{"compound": "As₁₀Te₃", "space_group": "No. 166", "system": "Asᵢ⁰, 52-atom supercell", "method": "rVV10", "near-Fermi-level density of states (DOS, window half-width ≈ 0.4 eV) [states/eV per atom]": 0.279}
{"compound": "In4SbSe3", "space_group": "I4/mmm", "system": "neutral In vacancy (next to 2 Sb and 4 Se), 32-atom cell", "method": "WC", "near-Fermi-level density of states (DOS, window half-width ≈ 0.4 eV) [states/eV per atom]": 0.307}
{"compound": "BaIrGe3", "space_group": "I4mm", "system": "As substituting for Ge (4-fold site), 1 in 15", "method": "hybrid DFT (HSE06)", "near-Fermi-level density of states (DOS, window half-width ≈ 0.4 eV) [states/eV per atom]": 0.288}
{"compound": "Hf4Ru7Ge6", "space_group": "Im-3m", "method": "hybrid DFT (HSE06)", "remark": "doubtful: the average over energy may be far from the value at the Fermi level itself, and can even change the other way", "near-Fermi-level density of states (DOS, window half-width ≈ 0.4 eV) [states/eV per atom]": 0.163}
{"compound": "AuNiBi2", "space_group": "P-3m1", "system": "neutral Au-on-Ni antisite, 36-atom cell", "method": "hybrid DFT (HSE06)", "remark": "doubtful", "near-Fermi-level density of states (DOS, window half-width ≈ 0.4 eV) [states/eV per atom]": 0.351}
{"compound": "ScPt12Sn3", "space_group": "P4/mmm", "system": "neutral H interstitial, 32-atom cell", "method": "DFT (r2SCAN)", "near-Fermi-level density of states (DOS, window half-width ≈ 0.4 eV) [states/eV per atom]": 0.352}
{"compound": "TiAu2Cu", "space_group": "P4/mmm", "method": "r²SCAN+D3(BJ)", "near-Fermi-level density of states (DOS, window half-width ≈ 0.4 eV) [states/eV per atom]": 0.509, "electron spin polarization in an energy window around E_F [%]": 25.86, "largest local spin magnetic moment μ_spin [μB]": 0.749}
{"compound": "Zr₄As₃N", "space_group": "No. 221", "method": "DFT-PBEsol", "near-Fermi-level density of states (DOS, window half-width ≈ 0.4 eV) [states/eV per atom]": 0.480, "modulus of rigidity (Hill average) [GPa]": 71.90, "polycrystalline Young's modulus (Hill) [GPa]": 184.9, "highest phonon frequency at q = 0 for the cell used in the calculation [cm-1]": 295.1, "Poisson's ratio (Hill)": 0.286, "longitudinal sound speed in the polycrystalline material [km s⁻¹]": 5.867}
{"compound": "BiIn₂Ni₂", "space_group": "No. 156", "method": "hybrid DFT (HSE06)", "near-Fermi-level density of states (DOS, window half-width ≈ 0.4 eV) [states/eV per atom]": 0.377}
{"compound": "A15 Mo3Pt", "space_group": "Pm-3n", "system": "Nb substituting for Mo, 1 in 24", "method": "DFT-PBEsol", "near-Fermi-level density of states (DOS, window half-width ≈ 0.4 eV) [states/eV per atom]": 0.990}
{"compound": "Co₃Ta₄", "space_group": "No. 191", "method": "DFT (r2SCAN)", "near-Fermi-level density of states (DOS, window half-width ≈ 0.4 eV) [states/eV per atom]": 1.001}
{"compound": "Cr₃C₂", "space_group": "No. 63", "method": "r²SCAN+rVV10", "near-Fermi-level density of states (DOS, window half-width ≈ 0.4 eV) [states/eV per atom]": 0.732}
{"compound": "Ba2Au5As3", "space_group": "P-4m2", "system": "neutral Au vacancy (site 4 of 4), 30-atom cell", "method": "DFT-PBEsol", "remark": "doubtful: it relaxed to a cell whose proportions differ from the given one's by over 8%", "near-Fermi-level density of states (DOS, window half-width ≈ 0.4 eV) [states/eV per atom]": 0.301}
{"compound": "cubic MoBaO₃", "system": "La_Ba, 1-in-8 replacement", "method": "r²SCAN+SOC", "near-Fermi-level density of states (DOS, window half-width ≈ 0.4 eV) [states/eV per atom]": 0.404}
{"compound": "Al₄AgPd₃Y₂", "space_group": "No. 115", "system": "v_Pd⁰ (4-fold site), 30-atom supercell", "method": "DFT-PBEsol", "remark": "doubtful: it relaxed to a cell whose proportions differ from the given one's by over 8%", "near-Fermi-level density of states (DOS, window half-width ≈ 0.4 eV) [states/eV per atom]": 0.616}
{"compound": "AlZn₅Cu₆", "space_group": "No. 12", "system": "Mn_Cu (next to 1 Al and 7 Zn), 1-in-18 replacement", "method": "hybrid DFT (HSE06)", "near-Fermi-level density of states (DOS, window half-width ≈ 0.4 eV) [states/eV per atom]": 0.183, "electron spin polarization in an energy window around E_F [%]": 2.56, "total spin magnetic moment of the cell [μB]": 4.214, "largest local spin magnetic moment μ_spin [μB]": 4.205}
{"compound": "NbTa₅N₃", "space_group": "No. 146", "system": "Sb_Ta (site 3 of 3), 1-in-20 replacement", "method": "DFT-PBEsol", "near-Fermi-level density of states (DOS, window half-width ≈ 0.4 eV) [states/eV per atom]": 0.451}
{"compound": "Au3Ag7In2", "space_group": "P3m1", "method": "r²SCAN+rVV10", "near-Fermi-level density of states (DOS, window half-width ≈ 0.4 eV) [states/eV per atom]": 0.305}
{"compound": "Pt₃TiCa₂Si₄", "space_group": "No. 21", "method": "r²SCAN+rVV10", "near-Fermi-level density of states (DOS, window half-width ≈ 0.4 eV) [states/eV per atom]": 0.446}
{"compound": "AuPt₇Cu", "space_group": "No. 44", "method": "BEEF-vdW", "near-Fermi-level density of states (DOS, window half-width ≈ 0.4 eV) [states/eV per atom]": 1.221}
{"compound": "Rh₃La₂Ge", "space_group": "No. 166", "method": "optB88-vdW", "near-Fermi-level density of states (DOS, window half-width ≈ 0.4 eV) [states/eV per atom]": 0.529}
{"compound": "CaMn4Al8", "space_group": "Immm", "system": "neutral Al vacancy (12-fold site), 26-atom cell", "method": "DFT-PBEsol", "remark": "doubtful: it relaxed to a cell whose proportions differ from the given one's by over 8%", "near-Fermi-level density of states (DOS, window half-width ≈ 0.4 eV) [states/eV per atom]": 0.793, "electron spin polarization in an energy window around E_F [%]": -2.21, "total spin magnetic moment of the cell [μB]": 2.006, "largest local spin magnetic moment μ_spin [μB]": 1.584}
{"compound": "AlNiRuTi", "space_group": "No. 216", "system": "Ti_Ni⁰, 32-atom supercell", "method": "DFT (r2SCAN)", "near-Fermi-level density of states (DOS, window half-width ≈ 0.4 eV) [states/eV per atom]": 0.631}
{"compound": "Y5Bi4Se", "space_group": "I4/m", "method": "hybrid DFT (HSE06)", "near-Fermi-level density of states (DOS, window half-width ≈ 0.4 eV) [states/eV per atom]": 0.217}